| Formula | Space group | System | Method | Remark | Result | measured |
|---|---|---|---|---|---|---|
| silicon carbide (SiC) | #187 | +3.6% biaxial strain in the (0001) plane, other dimensions held | HSE06@PBE | - | computed E_g^dir 2.312 eV | unstrained SiC (cubic, F-43m): smallest direct gap 6.0 eV (300 K) |
| LuSnAlC2 | P-4m2 | - | PBE | - | mean atomic volume 18 Å³/atom | - |
| ScHf2Nb | Pmm2 | - | r2SCAN | - | formation energy per atom 0.1 eV/atom | - |
| BaIn2Si2 | #99 | - | PBEsol | doubtful | DOS near E_F (about ±0.2 eV) 0.174 states/eV per atom | - |
| InGa2Al2P5 | #8 | on the lattice of InGa2Al2As5 | r2SCAN | - | ⟨d_NN⟩ 2.464 Å; average nearest-neighbor distance at the 4-coordinate P site 2.494 Å | - |
| CdHgPCl | #25 | -1.2% biaxial strain in the (010) plane | PBE | - | mean atomic volume 29 Å³/atom | - |
| YScAlN3 | P3m1 | - | GW (G0W0@LDA) | - | computed E_g^dir 2.482 eV | - |
| Be4Zn4S7Se | #156 | - | PBE | - | m_e* 0.28 m_0 | - |
| RhNiAl2 | P4/mmm | - | PBEsol | - | DOS near E_F (about ±0.2 eV) 0.442 states/eV per atom; Fermi velocity averaged over the Fermi surface 4.482 10⁵ m/s | - |
| D023 TiAl3 | I4/mmm | - | PBE | - | formation energy per atom -0.4 eV/atom | TiAl3 (DO22, I4/mmm): formation enthalpy -146.4 kJ/mol (298 K) |
| ordered Mg0.5Zn0.5Te | #156 | - | MACE-MPA-0 (machine-learned potential) | - | formation energy per atom -0.7 eV/atom | - |
| WMoS2Te2 | #156 | +4.5% biaxial strain in the (0001) plane, other dimensions held | PET-OMat-S+D3(BJ) (machine-learned potential) | - | strain energy 55.40 meV per atom; mean biaxial stress (tension positive) 8.719 GPa | - |
| TiSi2O6 | #21 | +2.4% biaxial strain in the (100) plane, other dimensions held | PBE | - | m_e* 2.56 m_0 | - |
| Hg2SSe | P3m1 | - | PBEsol | - | lowest Γ-point phonon frequency excluding acoustic modes (imaginary reported as negative) 20.99 1/cm | - |
| Hf2CN | #10 | - | optB88-vdW | doubtful: it includes the strain energy of another functional's geometry | relative energy E_rel (reference: Pm ordering) -5.121 meV per atom | - |
| ScYAl2O6 | #164 | -3% biaxial strain in the (0001) plane | GLLB-SC | - | m_e* 0.47 m_0 | - |
| Si2GeN4 | #11 | +1.2% shear strain between [100] and [010] | GFN1-xTB (tight binding) | - | m_e* 0.96 m_0 | - |
| SnAl2ZrO6 | #155 | at 4.5 GPa | PBEsol | - | computed E_g^dir 1.834 eV | - |
| Ta2TiCo9 | P-3m1 | +1.2% uniaxial strain along [0001] | EAM (force field) | - | mean atomic volume 13 Å³/atom | - |
| α-scandium | - | - | PBEsol | - | DOS near E_F (about ±0.2 eV) 1.944 states/eV per atom; Fermi velocity averaged over the Fermi surface 2.355 10⁵ m/s | - |
| Zr3Mn3Sn2 | #187 | - | MACE-MPA-0 (machine-learned potential) | - | bulk modulus 65 GPa | - |
| GaAlB2N4 | #8 | +1.5% uniaxial strain along [001] | PBE0@PBE | - | computed E_g 5.9 eV | - |
| Mn2PtZn | #99 | - | LDA | not the ground state | magnetization M 1.6 μB per atom | - |
| D019 Ti3Ga | P63/mmc | +1.5% biaxial strain in the (0001) plane | PBEsol | without LO-TO splitting | highest phonon wavenumber at q = 0 (without LO–TO splitting) 275 1/cm | - |